Simulation summary

At the r²SCAN-D4//PBE0-D3(BJ) level, the gas-phase reaction YCl → Y + Cl (remark: not checked against measurements) shows an enthalpy of bond dissociation at 298 K of 508.8 kJ mol⁻¹.
At the CCSD(T)//PBE0-D3(BJ) level, the gas-phase reaction SiF4(py) → SiF4 + pyridine (py: pyridine) (remark: not checked against measurements) shows an enthalpy of bond dissociation at 298 K of 32.9 kJ mol⁻¹.